DFT results

compound; system; theory; remark; ¹⁷O C_Q [MHz]; asymmetry η_Q of the quadrupole coupling tensor
a-InGaZnO4 (low density, 5.53 g/cc); "O atom (bonded to 1 Ga and 2 Zn; to 1 In, 1 Ga and 2 Zn without the defect; 2.74 Å from the defect) at an O vacancy (charge 0; the missing O was bonded to 1 Ga and 2 Zn; nearest metals Ga at 1.4 Å, Zn at 1.8 Å, Ga at 2.9 Å, Zn at 3.1 Å and Ga at 3.8 Å)"; r²SCAN; "such values missed their lab check; a learned potential made the glass"; 5.13; 0.29